DFT results

Calculations on AlGaSc4N6 (Amm2, #38) (at the lattice parameters of Sc4InAlN6) with HSE yield an average nearest-neighbour interatomic distance of 2.145 Å and a mean distance d_avg of the 6 nearest atoms from the Ga site of 2.245 Å.
Calculations on CrB-type yttrium monosilicide ((100)-plane biaxial strain: +3%, cell clamped out of plane) with r²SCAN yield an average nearest-neighbour interatomic distance of 2.783 Å, a minimum first-shell coordination distance d_min of Si of 2.567 Å and a longest Si bond length in the first coordination shell of 2.567 Å.
With r²SCAN, we obtain for IrAg7 (Fm-3m) (+3% biaxial strain in the (001) plane, other dimensions held) an average nearest-neighbour interatomic distance of 2.914 Å, a minimum first-shell coordination distance d_min of Ir of 2.914 Å and a longest Ir bond length in the first coordination shell of 2.957 Å.
With r²SCAN, we obtain for RbTlPdF3Br (Pm) (+2% biaxial strain in the (001) plane, other dimensions held) an average nearest-neighbour interatomic distance of 2.296 Å, a minimum first-shell coordination distance d_min of Rb of 2.845 Å and a longest Rb bond length in the first coordination shell of 2.950 Å.
Calculations on Zn7CaO8 (P3m1, #156) ((10-10)-plane biaxial strain: +2.25%, cell clamped out of plane) with r²SCAN yield an average nearest-neighbour interatomic distance of 2.006 Å, a minimum first-shell coordination distance d_min of Zn of 1.967 Å and a longest Zn bond length in the first coordination shell of 2.041 Å.
With r2SCAN+D3(BJ), we obtain for ZrTe2S (P2_1/m, #11) (at the lattice parameters of TiTe2S) an average nearest-neighbour interatomic distance of 2.702 Å and a mean distance d_avg of the 2 nearest atoms from the Zr site of 2.556 Å.
Calculations on silver thiophosphate (Pmn2_1, #31) ((001)-plane biaxial strain: +1.5%, cell clamped out of plane) with HSE yield an average nearest-neighbour interatomic distance of 2.252 Å, a minimum first-shell coordination distance d_min of P of 2.053 Å and a longest P bond length in the first coordination shell of 2.070 Å.
Calculations on PtMn2Mo (P4/mmm, #123) (at the lattice parameters of CrMn2Pt) with GGA-PBEsol yield an average nearest-neighbour interatomic distance of 2.582 Å and a mean distance d_avg of the 12 nearest atoms from the Mo site of 2.592 Å.